Relaxed structures from a DFT study of Bi on Si's site at the 90° Shockley partial in Si (Fd-3m)

They can include metastable forms and reference structures, such as a clean host or a free molecule. Learned potentials proposed many of the starting structures, and made any amorphous part.

The defect in the dipole's cell (BiSi575, charge +1), relaxed in r2SCAN:
576
Lattice="18.8433 -18.9121 -0.0004 21.0148 18.9121 -0.0003 0 0 15.3992" pbc="T T T"
Si 23.081 -12.988 0.044
Si 18.672 -12.198 0.042
Si 25.254 -12.157 0.035
Si 11.935 -9.847 0.035
Si 18.639 -9.839 -0.002
Si 14.173 -9.045 0.002
Si 9.712 -5.783 0.048
Si 30.724 5.796 0.048
Si 28.523 9.861 0.024
Si 15.162 12.171 0.035
Si 21.762 12.222 0.036
Si 17.336 13.007 0.041
Si 23.975 13.01 0.043
Si 21.006 -16.146 0.106
Si 16.554 -15.343 0.096
Si 16.457 -12.984 0.051
Si 7.482 -6.652 0.051
Si 9.699 -3.368 0.068
Si 31.775 -2.885 0.127
Si 5.07 -2.742 0.111
Si 35.357 2.765 0.111
Si 8.644 2.897 0.128
Si 30.732 3.381 0.069
Si 4.339 3.572 0.103
Si 32.953 6.667 0.054
Si 17.238 15.362 0.103
Si 23.873 15.37 0.095
Si 19.407 16.187 0.092
Si 37.939 -0.373 0.194
Si 2.481 0.41 0.198
Si 4.738 -0.386 0.265
Si 35.682 0.411 0.263
Si 31.334 -0.607 0.534
Si 9.089 0.62 0.533
Si 29.064 -0.619 1.422
Si 11.358 0.626 1.421
Si 15.743 -0.398 1.686
Si 22.417 -0.388 1.748
Si 18.006 0.39 1.747
Si 24.68 0.4 1.687
Si 23.026 8.974 1.702
Si 26.37 -5.925 1.839
Si 26.433 -3.587 1.799
Si 13.15 -3.473 1.822
Si 19.902 -3.541 1.822
Si 28.647 -2.9 1.782
Si 15.45 -2.743 1.815
Si 22.138 -2.736 1.811
Si 18.282 2.738 1.809
Si 24.979 2.744 1.814
Si 11.771 2.908 1.781
Si 20.522 3.54 1.82
Si 27.279 3.478 1.821
Si 13.986 3.591 1.798
Si 14.043 5.929 1.837
Si 22.879 6.637 1.849
Si 15.297 -9.835 1.931
Si 21.946 -9.842 1.916
Si 28.514 -9.798 1.861
Si 17.528 -9.052 1.918
Si 24.141 -9.036 1.905
Si 30.734 -6.787 1.857
Si 17.561 -6.69 1.874
Si 24.164 -6.693 1.862
Si 13.088 -5.853 1.879
Si 19.793 -5.899 1.864
Si 20.624 5.901 1.851
Si 27.348 5.858 1.875
Si 16.249 6.697 1.858
Si 9.683 6.798 1.857
Si 16.237 9.043 1.888
Si 11.896 9.809 1.861
Si 18.422 9.862 1.876
Si 25.194 9.855 1.906
Si 20.613 13.055 1.933
Si 17.694 -16.134 2.029
Si 19.891 -15.344 2.023
Si 13.094 -13.013 1.985
Si 19.786 -12.989 1.973
Si 15.32 -12.205 1.97
Si 21.983 -12.195 1.963
Si 10.821 -9.022 1.961
Si 10.83 -6.618 1.962
Si 32.911 -5.979 1.965
Si 6.327 -5.88 1.983
Si 32.855 -3.647 2.04
Si 6.249 -3.506 2.022
Si 34.982 -2.752 2.037
Si 8.47 -2.645 2.029
Si 31.961 2.66 2.03
Si 5.437 2.775 2.038
Si 34.18 3.528 2.023
Si 7.566 3.663 2.04
Si 7.505 5.994 1.966
Si 29.604 6.629 1.961
Si 29.619 9.034 1.959
Si 18.428 12.219 1.968
Si 25.112 12.228 1.959
Si 20.523 15.404 2.008
Si 22.733 16.165 2.026
Si 1.41 -0.387 2.117
Si 39.014 0.418 2.116
Si 34.618 -0.405 2.213
Si 5.808 0.43 2.211
Si 8.086 -0.308 2.393
Si 32.338 0.323 2.393
Si 12.369 -0.308 3.416
Si 28.051 0.312 3.416
Si 25.757 -0.399 3.586
Si 14.662 0.395 3.586
Si 29.65 -3.747 3.733
Si 16.553 -3.539 3.747
Si 23.204 -3.53 3.739
Si 18.814 -2.752 3.743
Si 25.426 -2.742 3.715
Si 12.025 -2.648 3.74
Si 19.083 -0.401 3.679
Si 21.339 0.405 3.679
Si 14.983 2.736 3.715
Si 28.403 2.653 3.739
Si 21.61 2.757 3.743
Si 17.205 3.513 3.739
Si 23.874 3.539 3.747
Si 10.771 3.757 3.733
Si 18.639 -9.839 3.847
Si 25.223 -9.823 3.834
Si 20.853 -9.047 3.836
Si 27.419 -9.049 3.788
Si 14.2 -6.665 3.808
Si 20.885 -6.689 3.793
Si 27.423 -6.73 3.768
Si 29.642 -6.052 3.77
Si 16.454 -5.901 3.794
Si 23.099 -5.886 3.782
Si 17.29 5.863 3.782
Si 23.987 5.903 3.793
Si 10.775 6.061 3.77
Si 19.508 6.635 3.792
Si 12.994 6.738 3.768
Si 26.239 6.668 3.808
Si 19.319 8.97 3.835
Si 12.99 9.058 3.789
Si 15.185 9.837 3.835
Bi 21.784 9.856 3.842
Si 16.554 -15.343 3.947
Si 16.457 -12.984 3.901
Si 23.082 -12.988 3.895
Si 18.672 -12.198 3.892
Si 25.254 -12.157 3.885
Si 11.935 -9.846 3.885
Si 14.173 -9.045 3.851
Si 7.478 -6.653 3.904
Si 9.709 -5.785 3.899
Si 9.696 -3.37 3.919
Si 30.731 3.381 3.919
Si 30.723 5.797 3.898
Si 32.953 6.667 3.904
Si 26.269 9.046 3.851
Si 28.505 9.86 3.884
Si 15.159 12.171 3.886
Si 21.751 12.483 3.896
Si 17.328 13.013 3.895
Si 24.017 13.047 3.902
Si 23.89 15.401 3.947
Si 21.006 -16.145 3.956
Si 31.775 -2.885 3.978
Si 5.087 -2.723 3.962
Si 37.941 -0.379 4.049
Si 2.482 0.411 4.05
Si 35.358 2.764 3.961
Si 8.644 2.898 3.978
Si 4.34 3.572 3.954
Si 17.237 15.366 3.954
Si 19.411 16.177 3.957
Si 4.745 -0.374 4.116
Si 35.683 0.409 4.115
Si 31.334 -0.607 4.384
Si 9.089 0.62 4.384
Si 29.064 -0.619 5.272
Si 11.359 0.626 5.272
Si 15.743 -0.398 5.537
Si 24.68 0.4 5.535
Si 26.433 -3.587 5.648
Si 28.647 -2.9 5.632
Si 22.417 -0.387 5.597
Si 18.007 0.39 5.599
Si 11.771 2.908 5.632
Si 13.986 3.591 5.649
Si 28.514 -9.798 5.711
Si 30.734 -6.787 5.707
Si 17.561 -6.69 5.723
Si 24.164 -6.693 5.712
Si 13.088 -5.853 5.729
Si 19.793 -5.899 5.713
Si 26.37 -5.925 5.689
Si 13.15 -3.473 5.673
Si 19.902 -3.541 5.672
Si 15.45 -2.743 5.666
Si 22.138 -2.736 5.66
Si 18.283 2.739 5.662
Si 24.98 2.744 5.666
Si 20.522 3.541 5.674
Si 27.28 3.478 5.672
Si 14.043 5.929 5.691
Si 20.625 5.902 5.724
Si 27.348 5.858 5.732
Si 22.878 6.642 5.745
Si 16.248 6.697 5.716
Si 9.683 6.798 5.707
Si 11.896 9.809 5.713
Si 13.094 -13.013 5.834
Si 19.786 -12.989 5.823
Si 15.32 -12.205 5.82
Si 21.983 -12.195 5.813
Si 15.297 -9.835 5.78
Si 21.946 -9.842 5.766
Si 17.528 -9.052 5.767
Si 10.821 -9.022 5.81
Si 24.141 -9.036 5.754
Si 10.83 -6.618 5.812
Si 32.911 -5.979 5.817
Si 6.327 -5.88 5.836
Si 7.505 5.994 5.816
Si 29.604 6.629 5.812
Si 16.237 9.042 5.77
Si 29.619 9.034 5.812
Si 18.423 9.861 5.806
Si 25.193 9.855 5.804
Si 18.427 12.219 5.81
Si 25.112 12.228 5.832
Si 17.694 -16.135 5.88
Si 19.891 -15.344 5.873
Si 32.855 -3.647 5.89
Si 6.249 -3.506 5.876
Si 34.982 -2.752 5.891
Si 8.47 -2.645 5.882
Si 31.961 2.66 5.88
Si 5.437 2.775 5.891
Si 34.18 3.528 5.873
Si 7.566 3.663 5.891
Si 20.611 13.057 5.867
Si 20.523 15.405 5.89
Si 22.734 16.166 5.884
Si 1.41 -0.387 5.97
Si 39.014 0.418 5.969
Si 23.022 8.975 5.976
Si 34.618 -0.405 6.064
Si 5.808 0.431 6.067
Si 8.086 -0.308 6.245
Si 32.338 0.323 6.243
Si 12.373 -0.304 7.267
Si 28.051 0.312 7.266
Si 25.757 -0.399 7.436
Si 14.668 0.403 7.437
Si 19.083 -0.403 7.53
Si 21.339 0.403 7.529
Si 27.418 -9.05 7.639
Si 20.885 -6.689 7.643
Si 27.423 -6.73 7.618
Si 29.642 -6.052 7.621
Si 16.454 -5.901 7.643
Si 23.099 -5.886 7.631
Si 29.65 -3.747 7.582
Si 16.553 -3.539 7.597
Si 23.204 -3.53 7.589
Si 18.814 -2.753 7.593
Si 25.426 -2.742 7.564
Si 12.028 -2.645 7.59
Si 14.994 2.746 7.566
Si 28.404 2.653 7.589
Si 21.611 2.753 7.596
Si 17.217 3.534 7.59
Si 23.879 3.522 7.606
Si 10.77 3.757 7.583
Si 17.316 5.89 7.634
Si 10.773 6.061 7.621
Si 12.992 6.738 7.621
Si 12.981 9.057 7.645
Si 23.081 -12.988 7.745
Si 18.672 -12.198 7.741
Si 25.254 -12.157 7.735
Si 11.935 -9.847 7.735
Si 18.639 -9.839 7.697
Si 25.222 -9.824 7.684
Si 14.173 -9.045 7.7
Si 20.853 -9.046 7.685
Si 14.2 -6.665 7.658
Si 9.712 -5.783 7.749
Si 30.724 5.796 7.749
Si 23.989 5.878 7.666
Si 19.531 6.691 7.651
Si 26.237 6.67 7.662
Si 19.564 9.047 7.692
Si 26.294 9.053 7.725
Si 15.172 9.837 7.699
Si 28.523 9.861 7.745
Si 15.162 12.171 7.737
Si 17.335 13.007 7.749
Si 21.006 -16.145 7.807
Si 16.555 -15.343 7.797
Si 16.457 -12.984 7.751
Si 7.482 -6.652 7.757
Si 9.699 -3.368 7.77
Si 31.775 -2.885 7.828
Si 5.07 -2.741 7.813
Si 35.357 2.765 7.811
Si 8.644 2.897 7.829
Si 30.732 3.381 7.769
Si 4.339 3.572 7.805
Si 32.953 6.667 7.754
Si 21.775 9.859 7.752
Si 21.762 12.223 7.75
Si 23.975 13.01 7.76
Si 17.238 15.361 7.805
Si 23.873 15.37 7.8
Si 19.407 16.187 7.821
Si 37.939 -0.373 7.904
Si 2.481 0.41 7.901
Si 4.738 -0.386 7.965
Si 35.682 0.411 7.966
Si 31.334 -0.607 8.234
Si 9.09 0.62 8.235
Si 29.065 -0.62 9.121
Si 11.36 0.628 9.122
Si 15.744 -0.397 9.386
Si 22.417 -0.39 9.448
Si 18.007 0.392 9.448
Si 24.682 0.393 9.389
Si 26.369 -5.926 9.538
Si 26.433 -3.589 9.497
Si 13.151 -3.472 9.523
Si 19.902 -3.542 9.522
Si 28.647 -2.901 9.481
Si 15.451 -2.741 9.515
Si 22.138 -2.738 9.51
Si 18.285 2.741 9.511
Si 24.984 2.734 9.522
Si 11.774 2.909 9.482
Si 20.522 3.544 9.523
Si 27.281 3.477 9.523
Si 13.989 3.594 9.499
Si 14.048 5.932 9.539
Si 15.298 -9.835 9.629
Si 21.945 -9.842 9.615
Si 28.51 -9.799 9.563
Si 17.529 -9.052 9.616
Si 24.14 -9.036 9.603
Si 30.734 -6.787 9.557
Si 17.561 -6.69 9.573
Si 24.163 -6.693 9.561
Si 13.089 -5.852 9.579
Si 19.794 -5.9 9.563
Si 20.632 5.903 9.567
Si 27.349 5.858 9.582
Si 16.253 6.702 9.563
Si 22.865 6.692 9.577
Si 9.682 6.798 9.558
Si 16.274 9.045 9.606
Si 22.908 9.057 9.643
Si 11.891 9.809 9.567
Si 18.469 9.856 9.619
Si 25.138 9.851 9.634
Si 17.694 -16.133 9.731
Si 19.892 -15.343 9.723
Si 13.095 -13.013 9.684
Si 19.786 -12.989 9.673
Si 15.32 -12.205 9.67
Si 21.983 -12.195 9.663
Si 10.828 -9.022 9.664
Si 10.832 -6.618 9.662
Si 32.912 -5.979 9.668
Si 6.324 -5.882 9.686
Si 32.854 -3.648 9.741
Si 6.247 -3.51 9.725
Si 34.982 -2.755 9.74
Si 8.468 -2.646 9.731
Si 31.962 2.66 9.73
Si 5.436 2.771 9.739
Si 34.181 3.527 9.723
Si 7.565 3.661 9.741
Si 7.504 5.992 9.667
Si 29.605 6.628 9.663
Si 29.629 9.033 9.668
Si 18.439 12.211 9.664
Si 25.113 12.222 9.675
Si 20.635 13.011 9.677
Si 20.533 15.368 9.724
Si 22.73 16.16 9.732
Si 1.408 -0.392 9.818
Si 39.016 0.421 9.821
Si 34.618 -0.407 9.914
Si 5.805 0.425 9.914
Si 8.085 -0.309 10.094
Si 32.338 0.323 10.093
Si 12.374 -0.304 11.116
Si 28.052 0.31 11.116
Si 25.76 -0.407 11.286
Si 14.668 0.404 11.286
Si 29.649 -3.747 11.432
Si 16.554 -3.538 11.446
Si 23.204 -3.531 11.439
Si 18.815 -2.752 11.443
Si 25.427 -2.747 11.415
Si 12.027 -2.645 11.439
Si 19.084 -0.401 11.379
Si 21.34 0.404 11.378
Si 14.996 2.747 11.415
Si 28.406 2.651 11.438
Si 21.612 2.754 11.442
Si 17.218 3.536 11.439
Si 23.875 3.539 11.446
Si 10.771 3.757 11.432
Si 18.639 -9.839 11.547
Si 25.219 -9.824 11.534
Si 20.853 -9.047 11.536
Si 27.413 -9.049 11.488
Si 14.202 -6.665 11.508
Si 20.885 -6.689 11.493
Si 27.423 -6.73 11.468
Si 29.641 -6.051 11.47
Si 16.455 -5.9 11.493
Si 23.099 -5.887 11.482
Si 17.321 5.893 11.481
Si 23.978 5.902 11.492
Si 10.775 6.062 11.47
Si 12.994 6.739 11.468
Si 19.535 6.697 11.492
Si 26.231 6.674 11.507
Si 12.996 9.059 11.489
Si 19.568 9.055 11.535
Si 15.192 9.836 11.534
Si 21.781 9.855 11.546
Si 16.554 -15.342 11.646
Si 16.456 -12.983 11.601
Si 23.081 -12.989 11.594
Si 18.671 -12.198 11.591
Si 25.253 -12.157 11.585
Si 11.943 -9.847 11.584
Si 14.178 -9.045 11.551
Si 7.482 -6.653 11.604
Si 9.711 -5.784 11.598
Si 9.698 -3.368 11.619
Si 30.733 3.38 11.618
Si 30.727 5.795 11.598
Si 32.955 6.667 11.603
Si 26.267 9.056 11.55
Si 28.505 9.86 11.584
Si 15.166 12.17 11.585
Si 21.756 12.216 11.592
Si 17.338 13.005 11.595
Si 23.97 13.004 11.601
Si 23.872 15.364 11.647
Si 21.006 -16.147 11.656
Si 31.774 -2.885 11.677
Si 5.068 -2.744 11.662
Si 37.943 -0.386 11.749
Si 2.481 0.408 11.749
Si 35.359 2.762 11.661
Si 8.645 2.897 11.678
Si 4.339 3.571 11.653
Si 17.24 15.358 11.654
Si 19.416 16.168 11.656
Si 4.738 -0.389 11.815
Si 35.686 0.407 11.814
Si 31.334 -0.606 12.084
Si 9.09 0.62 12.083
Si 29.064 -0.62 12.972
Si 11.36 0.628 12.971
Si 15.744 -0.397 13.235
Si 24.683 0.393 13.232
Si 26.433 -3.589 13.349
Si 28.647 -2.9 13.332
Si 22.418 -0.39 13.296
Si 18.007 0.392 13.297
Si 11.774 2.909 13.331
Si 13.989 3.594 13.347
Si 28.511 -9.799 13.409
Si 30.734 -6.787 13.406
Si 17.561 -6.69 13.423
Si 24.164 -6.693 13.412
Si 13.089 -5.852 13.428
Si 19.794 -5.9 13.413
Si 26.369 -5.926 13.389
Si 13.151 -3.472 13.372
Si 19.902 -3.542 13.372
Si 15.451 -2.741 13.365
Si 22.138 -2.737 13.36
Si 18.285 2.741 13.359
Si 24.984 2.734 13.357
Si 20.522 3.544 13.37
Si 27.281 3.477 13.369
Si 14.048 5.932 13.388
Si 20.632 5.903 13.408
Si 27.349 5.858 13.424
Si 16.253 6.701 13.409
Si 22.865 6.692 13.418
Si 9.682 6.798 13.406
Si 22.908 9.058 13.439
Si 11.891 9.809 13.406
Si 13.095 -13.013 13.534
Si 19.786 -12.989 13.522
Si 15.32 -12.205 13.52
Si 21.983 -12.195 13.513
Si 15.298 -9.835 13.481
Si 21.945 -9.842 13.466
Si 17.529 -9.052 13.468
Si 10.828 -9.022 13.507
Si 24.14 -9.036 13.455
Si 10.832 -6.618 13.51
Si 32.912 -5.979 13.514
Si 6.324 -5.882 13.533
Si 7.504 5.992 13.516
Si 29.605 6.628 13.509
Si 16.274 9.045 13.453
Si 29.629 9.033 13.503
Si 18.47 9.856 13.463
Si 25.138 9.851 13.475
Si 18.439 12.21 13.513
Si 25.113 12.221 13.515
Si 20.635 13.011 13.52
Si 17.694 -16.133 13.578
Si 19.892 -15.343 13.572
Si 32.854 -3.648 13.589
Si 6.247 -3.51 13.573
Si 34.982 -2.755 13.587
Si 8.468 -2.646 13.58
Si 31.962 2.66 13.58
Si 5.436 2.771 13.588
Si 34.181 3.527 13.572
Si 7.565 3.661 13.59
Si 20.533 15.368 13.572
Si 22.73 16.16 13.578
Si 1.408 -0.392 13.667
Si 39.016 0.421 13.664
Si 34.619 -0.407 13.762
Si 5.805 0.425 13.762
Si 8.085 -0.309 13.943
Si 32.338 0.323 13.943
Si 12.374 -0.304 14.965
Si 28.05 0.312 14.966
Si 25.757 -0.399 15.136
Si 14.668 0.403 15.135
Si 19.083 -0.403 15.227
Si 21.339 0.403 15.227
Si 27.418 -9.05 15.338
Si 20.885 -6.689 15.343
Si 27.424 -6.73 15.318
Si 29.642 -6.052 15.319
Si 16.454 -5.901 15.343
Si 23.099 -5.886 15.332
Si 29.65 -3.747 15.282
Si 16.553 -3.539 15.296
Si 23.204 -3.53 15.289
Si 18.814 -2.753 15.292
Si 25.426 -2.742 15.266
Si 12.028 -2.645 15.288
Si 14.994 2.746 15.264
Si 28.404 2.653 15.288
Si 21.611 2.753 15.289
Si 17.217 3.534 15.287
Si 23.879 3.521 15.285
Si 10.77 3.756 15.281
Si 17.316 5.89 15.328
Si 23.99 5.876 15.317
Si 10.773 6.061 15.319
Si 12.992 6.738 15.316
Si 19.531 6.69 15.333
Si 12.981 9.057 15.332
Si 21.775 9.86 15.339
Si 25.222 -9.824 15.384
Si 20.853 -9.046 15.386
Si 14.2 -6.665 15.358
Si 26.238 6.669 15.353
Si 19.564 9.047 15.379
Si 26.295 9.053 15.375
Si 15.172 9.837 15.369
